Computed values

a free-standing (101) film of 6 cation layers cut from tetragonal (P42/nmc) HfO2, indexed on a 3.6 × 3.6 × 5.2 Å cell, bare, doped with 2 La for Hf and 1 O vacancy per 45 Å² cell, dopants in the outermost cation layer by one-shot HSE06 on r²SCAN+rVV10 orbitals and geometries (remark: the same calculation in r2SCAN+rVV10 missed its lab check; the doped film is only metastable; includes the doped film's leaving its phase with the dopants in the middle) -> segregation energy from the film's middle (negative if favorable) -0.481 eV per La
unsupported 6-cation-layer (100) slab cleaved from ferroelectric o-ZrO2 (Pca21), polar axis c, 1×2 cell, bare, doped with 1 La for Zr and 1 interstitial H per 51 Å² cell, dopants in the second cation layer by LDA on r²SCAN+rVV10 geometries (remark: the same calculation in r2SCAN+rVV10 missed its lab check; includes a move of the H to the surface) -> segregation energy from the film's middle (negative if favorable) -0.887 eV per La
unsupported 6-cation-layer (100) slab cleaved from ferroelectric o-Hf0.5Zr0.5O2 (Pca21), polar axis c, Hf and Zr in alternate planes, 1×2 cell, bare, doped with 2 La for Hf and 1 O vacancy per 51 Å² cell, dopants in the second cation layer at the face with the lower vacuum level before doping by one-shot HSE06 on r²SCAN+rVV10 orbitals and geometries (remark: the same calculation in r2SCAN+rVV10 missed its lab check; the doped film is only metastable with the dopants in the middle) -> segregation energy from the film's middle (negative if favorable) -0.123 eV per La